{"compound": "free-standing (001) slab of polar orthorhombic (Pca21) Hf₀.₅Zr₀.₅O₂ with 4 cation layers", "system": "polar axis: c, ordering: alternate Hf and Zr planes, adsorbates: none, face labels: by as-cut polarization", "method": "r2SCAN+rVV10", "remark": "not checked against measurements; the film left that phase as it relaxed, and what it became depends on the search", "average bond length of 2-fold coordinated O at the positive polar surface [Å]": 2.03, "⟨q_Bader⟩ of O_2c at the positive polar surface [e]": -1.28, "average bond length of 3-fold coordinated O at the positive polar surface [Å]": 2.06, "⟨q_Bader⟩ of O_3c at the positive polar surface [e]": -1.28, "average bond length of 4-fold coordinated O at the positive polar surface [Å]": 2.24, "⟨q_Bader⟩ of O_4c at the positive polar surface [e]": -1.37}
{"compound": "monoclinic hafnium(IV) oxide", "system": "hafnium self-interstitial (Hfᵢ), net charge 0 e", "method": "DFT-r2SCAN", "remark": "such values missed their lab check", "initial-state O 1s core-level shift ΔEB with respect to the perfect crystal for the atom at 3.0 Å from the defect centre [eV]": 0.09, "initial-state O 1s core-level shift ΔEB with respect to the perfect crystal for the atom at 3.2 Å from the defect centre [eV]": -0.20, "initial-state O 1s core-level shift ΔEB with respect to the perfect crystal for the atom at 3.3 Å from the defect centre [eV]": -0.01}
{"compound": "α-gallium sesquioxide", "space_group": "R-3c, no. 167", "system": "substitutional carbon impurity at the oxygen site (C_{O}), 1×10²⁰ cm⁻³ defects in the +4 charge state, C displaced on relaxation into an interstitial–vacancy-like pair, without phonon–carrier scattering", "method": "HSE06 (partly with r2SCAN force constants) + T-matrix and Boltzmann transport", "remark": "the same calculation in r2SCAN missed its lab check on dopants that give free carriers; the defect's scattering is probably a little low", "average inverse phonon lifetime due to defects at 1.5 THz [ns⁻¹]": 50, "average inverse phonon lifetime due to defects at 2 THz [ns⁻¹]": 240, "average inverse phonon lifetime due to defects at 3 THz [ns⁻¹]": 380, "average inverse phonon lifetime due to defects at 4 THz [ns⁻¹]": 260, "average inverse phonon lifetime due to defects at 6 THz [ns⁻¹]": 250, "average inverse phonon lifetime due to defects at 8 THz [ns⁻¹]": 280}
{"compound": "hexagonal titanium (Ti)", "space_group": "P6₃/mmc, no. 194", "system": "glide on (10-11) with slip vector 1/3[-12-10]", "method": "LDA on r2SCAN geometries", "remark": "not checked against measurements", "γ_usf with in-plane atomic positions held fixed and relaxation along the plane normal [mJ/m²]": 771}
{"compound": "gas-phase reaction MoCl(NMe2)4 → MoCl(NMe2)3 + NMe2", "method": "ωB97M(2)//PBE0-D3(BJ)", "remark": "not checked against measurements", "bond dissociation enthalpy, ΔH_298 [kJ mol⁻¹]": 188.8}
{"compound": "bare TiN(100) substrate compared with an amorphous Si₃N₄ substrate exposing 4.3 NH₂ and 4.3 NH sites per nm²", "system": "initial uptake of (2,4-dimethylpentadienyl)(ethylcyclopentadienyl)ruthenium after the inhibitor 3-hexyne (100 Pa; a full layer wherever it stays), under 10 Pa of precursor", "method": "transition-state theory on optB88-vdW//r2SCAN+rVV10 (no better than guessing on published processes)", "remark": "r2SCAN+rVV10 missed its lab check on sticking probabilities; first steps on ideal surfaces, not a film's selectivity; one patch of a glass that a learned potential made; the limits are for a further step that takes 1 s or no time; the slab has a lower form; this approach missed its lab check on selectivity; uptake on Si3N4 may be too low; uptake on TiN(100) is rough", "log₁₀ of uptake rate on TiN(100) over Si₃N₄ (lower limit, 150 °C)": -48.3, "upper-bound log10 uptake-rate ratio TiN(100)/Si₃N₄ at 150 °C": -40.3}
{"compound": "amorphous Ga-Zn mixed oxide with a molar Ga-to-Zn ratio of 1:1", "system": "Zn atom (bonded to 4 O at 1.94 to 2.03 Å), defect-free, melt-quenched sample 1", "method": "DFT-r2SCAN", "remark": "such values missed their lab check; a learned potential made the glass; the sign means little, as η is near 1", "⁶⁷Zn quadrupolar coupling constant C_Q [MHz]": -17.2, "η (EFG)": 0.90}
{"compound": "HfO₂ with the monoclinic P21/c structure, La acceptors on 18.8% of the cation sublattice, O-site vacancies (4.69%) providing charge compensation", "system": "fully relaxed Hf₂₆La₆O₆₁ supercell, one special quasi-random structure", "method": "DFT-r2SCAN", "remark": "not checked against measurements; the polar phase is strongly distorted", "energy relative to the polar orthorhombic Pca2_1 phase [meV per formula unit]": 0.8}